Simulation summary

r2SCAN+U run on Ba3Fe2SnO9 (P-3m1) finished: site moments (Fe) = 3.61 μB
r²SCAN run on FeNi3Pt12 (P4/mmm) finished: site moments (Fe) = 3.54 μB
r2SCAN+U run on rhombohedral silver nickel neptunium oxide Ag₂NiNpO₆ (R-3) finished: site moments (Ag) = -0.15 μB, site moments (Ni) = 1.59 μB, site moments (Np) = 0.32 μB, site moments (O) = -0.12 μB
r2SCAN+U run on BaPu(BO3)2 (R-3) finished: site moments (Pu) = 3.61 μB
r²SCAN run on tetragonal europium ruthenium boride EuRu₄B₄ (I4₁/acd) finished: site moments (Eu) = 6.47 μB, site moments (Ru) = -0.19 μB
r²SCAN run on EuZn(OH)4·H2O (P-1) finished: site moments (Eu) = 6.71 μB
r2SCAN+rVV10 run on triclinic C₁₆H₇CuN₉ (P-1) finished: site moments (Cu) = 0.68 μB
r²SCAN run on rhombohedral potassium bismuth copper fluoride K₂BiCu₃F₁₂ (R-3m) finished: site moments (Cu) = 0.95 μB